Calculated properties

FeAl (Pm-3m), in tension along [110], other stresses relaxed by DFT-r2SCAN (remark: a lower, probably false magnetic state was set aside; run without spin, though a magnetic state lies lower at the highest stress) → minimum eigenvalue of the acoustic tensor at 5% tensile strain 56.1 GPa
Pd1 Si1 (No. 62), MnP-type cell with c > a > b, [010] shear loading on (101), otherwise stress-free by DFT-r2SCAN → stiffness of the softest long-wavelength acoustic mode at a shear strain of 14% 7.4 GPa
Al3 Ta1 (No. 139), D0_22, constant P = 8 GPa, tension ∥ [100], other stress components relaxed, stress and strain relative to the hydrostatically compressed cell by DFT-r2SCAN → minimum eigenvalue of the acoustic tensor at 10% tensile strain 57.8 GPa, minimum eigenvalue of the acoustic tensor at 12.5% tensile strain 37.9 GPa
C1 Mo2 (No. 60), isotypic with ζ-Fe2N, a < c < b, shear on (010) toward [001], fully relaxed except for the applied shear by DFT-r2SCAN → stiffness of the softest long-wavelength acoustic mode at a shear strain of 14% 49.8 GPa, stiffness of the softest long-wavelength acoustic mode at a shear strain of 17.5% 32.6 GPa
Al3Sc (Pm-3m), L12 structure, in shear on (110) along [001], other stresses relaxed by DFT-r2SCAN (remark: past the first instability in r2SCAN) → stiffness of the softest long-wavelength acoustic mode at a shear strain of 24.5% 9.1 GPa, stiffness of the softest long-wavelength acoustic mode at a shear strain of 28% 6.0 GPa, stiffness of the softest long-wavelength acoustic mode at a shear strain of 31.5% 2.8 GPa
C1 Si1 (No. 216), isotropic in-plane tensile strain, (100) orientation, out-of-plane lattice spacing optimized by DFT-r2SCAN → effective elastic constant of the slowest sound wave at a biaxial strain of 24% 20.1 GPa
SrF2 (Fm-3m), fluorite-type structure, in shear on (001) along [110], other stresses relaxed by DFT-r2SCAN → stiffness of the softest long-wavelength acoustic mode at a shear strain of 14% 25.1 GPa, stiffness of the softest long-wavelength acoustic mode at a shear strain of 21% 14.7 GPa